Calculated properties

Compound; Space group; Case; Method; Remark; Result
amorphous In-Ga oxide (In:Ga = 1:5); -; "O atom (bonded to 1 In and 2 Ga; 3.22 Å from the defect) at an O vacancy (charge 0; the missing O was bonded to 3 Ga; nearest metals Ga at 1.5 Å, Ga at 1.7 Å, Ga at 1.9 Å, Ga at 3.6 Å and Ga at 3.6 Å)"; r²SCAN; "such values missed their lab check; a learned potential made the glass"; "¹⁷O quadrupolar coupling constant C_Q 5.27 MHz; EFG tensor asymmetry 0.16"
AlH(CH3)2(ads) → Al(CH3)2(ads) + H(ads) over EtCp-precovered (3.0 per nm²) Al/Ni-terminated NiAl(110); -; slab area 1.64 × 10⁻¹⁴ cm² per cell; optB88-vdW//rev-vdW-DF2; "the same calculation in rev-vdW-DF2 missed its lab check on clean surfaces' barriers; the layer rearranges into a higher form than its reference, and a lower one may exist; any barrier to entering the layer is left out"; apparent activation energy relative to the gas-phase reactant -1.08 eV
InGaZnO4 in a low-density amorphous state at 5.24 g/cm³; -; "Zn atom (bonded to 5 O; 3.66 Å from the defect) at an O vacancy with one H 2.8 Å away (charge -1; as H on metal; the missing O was bonded to 2 Ga and 2 Zn; the metals nearest to the vacant site are Ga at 1.5 Å, Ga at 1.6 Å, Zn at 2.5 Å, Zn at 2.8 Å and Ga at 3.6 Å)"; r²SCAN; "such values missed their lab check; a learned potential made the glass; metals trap two of the electrons, and in HSE06 such forms are almost never as stable as charge +1"; "C_Q (e²qQ/h) of ⁶⁷Zn 9.5 MHz; EFG tensor asymmetry 0.20"
protonolysis reaction Ga(C2H5)2Cl(g) + HCl(g) → Ga(C2H5)Cl2(g) + C2H6(g); -; -; PBE0-D3(BJ)//ωB97X-D3(BJ); -; reaction enthalpy ΔHr (298 K) -130.6 kJ/mol
amorphous InGaZnO_x (In/Ga/Zn molar ratio 3/2/1); -; "O atom (bonded to 1 In, 2 Ga and 1 Zn; 3.92 Å from the defect) at interstitial H (charge -1; as a hydroxyl; nearest metals In at 2.6 Å, Zn at 2.6 Å, In at 2.7 Å, Ga at 2.8 Å and Ga at 3.0 Å)"; HSE06 on r²SCAN geometries; "such values missed their lab check; a learned potential made the glass; it may ionize in a larger cell; metals trap two of the electrons, and in HSE06 such forms are almost never as stable as charge +1"; ¹⁷O quadrupolar coupling constant C_Q -2.62 MHz
O interstitial near the o-Hf0.5Zr0.5O2(100)/a-SiO2 interface; -; 4.4 Å into the amorphous SiO2 from interface 1, bonded to 2 Si at charge 0, bonded to 2 Si at charge -2, Fermi level at the VBM of orthorhombic Hf0.5Zr0.5O2, against O2 molecules; r²SCAN; "one site in one model; the defect moves or rebonds away from this site; not converged with the cell's size; its depth differs with its charge; not checked against measurements"; E^f (q = -2) 6.89 eV
Ta(CH3O)2(NH2)* → Ta(CH3O)2(NH)* + H* on the N-terminated ε-TaN(10-11) surface; -; -; harmonic transition-state theory on optB88-vdW//rev-vdW-DF2; "the same calculation in rev-vdW-DF2 missed its lab check on barriers; the barrier may be too low, as DFT didn't follow the whole path"; "log₁₀ of the forward rate constant kf (s⁻¹) at 200 °C 8.8; log₁₀ of the forward rate constant kf (s⁻¹) at 300 °C 9.7; log₁₀ of the forward rate constant kf (s⁻¹) at 400 °C 10.3; common logarithm of the rate constant of the back reaction in s⁻¹ per site, at 300 °C and unit coverages -5.4"
bare Ru(0001); -; "C atom (in C14H18Ru; bonded to H, 2 C and Ru; one of 4 alike) of reacted Ru(EtCp)2 (rearranged), coverage 0.99 per nm²"; r²SCAN on r²SCAN+rVV10 geometries; other products may be lower; "ground-state QTAIM charge of C -0.12 e; Bader charge of C with the core hole (hole charge included) -1.26 e; adsorbate Bader electron gain in the core-hole state (overstates charge transfer) 0.78; highest minus lowest initial-state C 1s core-level shift (CLS) among like atoms 0.07 eV"
near-interfacial germanium vacancy in a SiO2/Si0.75Ge0.25 heterostructure ((110) orientation, Si0.75Ge0.25 strained to match Si); -; distance into Si0.75Ge0.25 from interface 1: 2.9 Å, first coordination shell of 1 Ge and 3 Si; HSE06; "one site in one model; not converged with the cell's size; this method missed its lab check"; "thermodynamic charge-state transition energy (0/-1) from the valence band top of Si0.75Ge0.25 0.49 eV; (0/-1) charge transition level below the CBM of Si0.75Ge0.25 0.40 eV; ε(0/-1) − E_VBM, a-SiO2 4.31 eV; separation between the amorphous SiO2 conduction-band edge and the 0/-1 trap level, EC − Et 3.17 eV"
a single Mg adatom at a B step (with a triangular microfacet) of Al(111); -; -; transition-state theory on r²SCAN+rVV10; this method missed its lab check on barriers; "hopping rate per path for step descent at 25 °C 4.6e+09 s⁻¹; hopping rate per path for step descent at 100 °C 1.5e+10 s⁻¹; hopping rate per path for step descent at 250 °C 6e+10 s⁻¹"
Ga7AlAs8; F-43m; interstitial Ti, an ordered alloy; r²SCAN with HSE06 band edges; "a lower state may be missing; spin-orbit coupling matters here, and is left out; less sure for a partly filled d or f shell"; "(2+/+) defect level above the top of the valence band 0.49 eV; (2+/+) defect level below the bottom of the conduction band 1.00 eV"
the aqueous cleavage of the Si-O bond of Si(C6H5)(OH)2-OSiH3 (a cluster model of a low-k film or a silane's monolayer) by HF2⁻; -; 3 further explicit waters, etchant at 1 mol/L, associative path; ωB97M-V/C-PCM//B3LYP-D4; this method missed its lab check; "complexation free energy at 25 °C (reactant complex minus separated reactants) 9.0 kJ/mol; first transition-state free energy referenced to the reactants at infinite separation (silicon–fluorine bond formation, 25 °C) 51.8 kJ/mol; ΔG of the first intermediate (adduct) vs. separated reactants at 25 °C 33.4 kJ/mol; Gibbs free energy of the second intermediate (adduct) relative to the separated reactants at 25 °C 39.0 kJ/mol; ΔG(TS3, Si–O cleavage) vs. separated reactants at 25 °C 42.8 kJ/mol; product-complex free energy at 25 °C, referenced to the free reactants 9.2 kJ/mol"
reaction Rh(MeCp)(chd)* + O* → Rh(chd)* + cyclo[C(CH3)(O)CHCHCHCH]* on Rh(211) precovered with 7.9 O per nm²; -; 1.78 nm² cell, chd: 1,3-cyclohexadiene; harmonic transition-state theory on r²SCAN+rVV10//rev-vdW-DF2; "the same calculation in rev-vdW-DF2 missed its lab check on clean surfaces' barriers; the layer rearranges into a higher form than its reference, and a lower one may exist; an adsorbate's ring lies on the surface, and has nearly left its metal; the barrier may be too high, as the path starts above the reactants' lowest state; the barrier may be too low, as DFT didn't follow the whole path; DFT didn't follow the whole path; the slab's lower magnetic state isn't used; may be too fast, as any rise to the separated fragments isn't counted"; "log10 of the forward rate constant in s⁻¹ at 200 °C, per site at unit coverages -9.7; log10 of the forward rate constant in s⁻¹ at 300 °C, per site at unit coverages -5.8; log10 of the forward rate constant in s⁻¹ at 400 °C, per site at unit coverages -3.1"
amorphous In-Ga oxide (In:Ga = 2:1); -; "Ga atom (bonded to 4 O; 3.21 Å from the defect) at an O vacancy (charge 0; the missing O was bonded to 1 In and 2 Ga; nearest metals In at 1.5 Å, Ga at 1.9 Å, In at 3.2 Å, Ga at 3.2 Å and Ga at 3.4 Å)"; LAK on r²SCAN geometries; "such values missed their lab check; a learned potential made the glass; includes a lasting rearrangement of the glass"; ⁷¹Ga NMR quadrupolar coupling parameter C_Q 17.0 MHz
w-aluminum nitride; -; Zr_Al, charge -1, spin 1, about C3v symmetry, nucleus: Al with 4 N at 1.86 to 1.93 Å, 2.84 Å from the atom with the most spin, mean of 3 alike; HSE06; -; "quadrupole coupling constant CQ(²⁷Al) 1.49 MHz; asymmetry parameter of the electric-field-gradient (EFG) tensor 0.87; spin-up minus spin-down electron count in the atom's Voronoi cell 0.070 electrons; PAW-sphere p spin population of the atom 0.005 electrons; d contribution to the site's PAW-sphere spin magnetisation 0.013 electrons"
gas-phase ion-pair formation e⁻ + Zr(OMe)4(PH3) → Zr(OMe)4⁻ + PH3⁺ + e⁻; -; -; r²SCAN-D4//ωB97X-D3(BJ); not checked against measurements; thermodynamic threshold (T = 0 K) 10.14 eV
a-InZnO (In:Zn = 1:5); -; "O atom (bonded to 4 Zn; 3.76 Å from the defect) at an O vacancy (charge +2; the missing O was bonded to 4 Zn; nearest metals Zn at 2.1 Å, Zn at 2.4 Å, Zn at 2.5 Å, Zn at 3.1 Å and Zn at 3.2 Å)"; r²SCAN; "such values missed their lab check; a learned potential made the glass; includes a lasting rearrangement of the glass"; "¹⁷O quadrupolar coupling constant C_Q -2.54 MHz; EFG tensor asymmetry 0.20"
a regular Si-Si bond near the interface of SiO2 on Si(001) (model 3); -; 1.6 Å into the Si from interface 1, total charge 0, reaction: Si-Si + HCl → Si-Cl + H-Si; RPBE; "one path at one site in one model; not checked against measurements"; "IS energy referenced to the separated reactants, neutral site and gas-phase HCl 1.28 eV; energy of the reaction-path end point relative to the neutral site and HCl at infinite separation 1.88 eV"
aqueous cleavage of the Ge-O bond of Ge(GeH3)2(OH)-OGeH3 (a cluster model of germanium's native oxide) by F⁻; -; explicit solvation by 3 further H2O, 1 mol dm⁻³ etchant, by an associative mechanism; LC-ωPBE-D3(BJ)/SMD//B3LYP-D4; this method missed its lab check; "complexation free energy at 25 °C (reactant complex minus separated reactants) 31.4 kJ/mol; first transition-state free energy referenced to the reactants at infinite separation (germanium–fluorine bond formation, 25 °C) 53.4 kJ/mol; ΔG(INT) vs. separated reactants (adduct, 25 °C) 47.0 kJ/mol; free energy of the second transition state (Ge–O bond breaking and hydrogen transfer) with respect to the isolated reactants at 25 °C 83.3 kJ/mol; product-complex free energy at 25 °C, referenced to the free reactants 63.6 kJ/mol"
gaseous Ru(acac)2(CO)2; -; name: bis(acetylacetonato)dicarbonylruthenium; binary-encounter-Bethe (BEB) theory on G0W0 levels//ωB97X-D3(BJ); not checked against measurements; "σ_ion (total, electron impact, 8 eV) 0.00266 Å²; σ_ion (total, electron impact, 10 eV) 0.904 Å²; σ_ion (total, electron impact, 12 eV) 2.65 Å²; σ_ion (total, electron impact, 15 eV) 6.25 Å²; σ_ion (total, electron impact, 20 eV) 15.3 Å²; σ_ion (total, electron impact, 30 eV) 29.0 Å²"
2H-MoS2 (space group P63/mmc) with Sb replacing 2.08% of the S atoms (7.7×10²⁰ cm⁻³); -; bulk layered host at its undoped r2SCAN+rVV10 lattice constants, regularly spaced neutral dopants, without spin-orbit effects; TASK on r²SCAN+rVV10 geometries; the same calculation in HSE06 missed its lab check; "optical effective mass of the undoped host at the same hole concentration in the rigid-band approximation 0.821 m_0; bare plasma energy for the same number of holes in the rigid bands of the undoped host 1.14 eV"
MoS2 monolayer after addition of Cl at an areal density of 2.9 per square nanometre; -; recoil ejection of Cl from the surface, Cl bonded to 2 Mo atoms of the slab and 4.29 Å lower than the highest atom, initial velocity along the outward normal, 1.40 nm² supercell, T = 0 K; PBEsol on r²SCAN geometries; not checked against measurements; ΔE for removal of neutral Cl to infinity (all atoms frozen) 3.90 eV
Ta2N; P-31m; added Si atom, having taken the site of one N, which it pushed off; r²SCAN; -; "Bader charge on Si -1.07 e; Si site moment, m(Si) 0 μ_B; relaxation volume ΔV_rel 16.7 Å3; shortest silicon-tantalum distance 2.33 angstrom; shortest silicon-nitrogen distance 2.69 angstrom"
a-Ta2O5 functionalized with OH at 4.7 groups/nm²; -; "Hf atom (in C8H26HfN4; bonded to 4 N, and to 2 O of the surface) of reacted Hf(NMe2)4 (turned into C8H26HfN4 (with H2 from the slab, on O)), areal coverage of 0.79 per square nanometer"; HSE06 ΔSCF on r²SCAN+rVV10 geometries; "its lab check passed, but had no case like this; one small patch, and a learned potential made the glass; the surface is metastable, as it has a lower form; its calibration, in a metal, may not carry over; other products may be lower; less sure for a transition metal in a compound"; EB(Hf 4f7/2) (adsorbate-free surface E_vac = 0, calibrated to one experimental line) 21.03 eV